1. PbSi5 in Fmm2, uniaxially strained by -2% along [100]: r2SCAN length of lattice vector a 3.898 Å, cell length b 9.671 Å, unit-cell edge length c 30.43 Å, density ρ 4.025 g/cm^3, average nearest-neighbor distance 2.396 Å, shortest Si–X distance (X in the first shell) 2.340 Å
2. Al7N3Sb2As2 in P1: PBEsol absorption edge at α = 10 μm⁻¹ 1.504 eV, reflectance at 589 nm 41.62 %, RI at 589 nm 4.297, extinction coefficient at 589 nm 1.177, RI at 193 nm 1.552, extinction coefficient at 193 nm 2.279
3. Fe2Si in P-3m1, FM: OFR2 average DOS within approximately ±0.4 eV of the Fermi level 0.535 states/eV per atom, spin polarisation in the vicinity of the Fermi level 44.29 %, maximum spin magnetic moment on a single atom 2.575 Bohr magnetons
4. Ge7Si4C3 in R3m, ε_biax = +2.4% in the (0001) plane: PBEsol average DOS within approximately ±0.4 eV of the Fermi level 0.097 states/eV per atom, energy relative to the unstrained structure 11.19 meV/atom, average in-plane stress (tensile positive) 4.369 GPa
5. TaP in I41md, uniaxially strained by +1% along [001]: LDA energy relative to the unstrained structure 1.171 meV/atom, axial stress under uniaxial loading (tensile positive) 2.332 GPa
6. HfZr3O8 in P1, +1.5% biaxial strain in the (001) plane: r2SCAN computed band-gap energy 4.26 eV
7. CdScBi in P4/nmm: SCAN average DOS within approximately ±0.2 eV of the Fermi level 0.443 states/eV per atom
8. VPt2Al4 in R-3m, +3% uniaxial strain along [1-100], other dimensions held: r2SCAN (remark: not the ground state) average DOS within approximately ±0.4 eV of the Fermi level 0.394 states/eV per atom, maximum spin magnetic moment on a single atom 2.346 Bohr magnetons, energy relative to the unstrained structure 11.91 meV/atom, axial stress under uniaxial loading (tensile positive) 7.938 GPa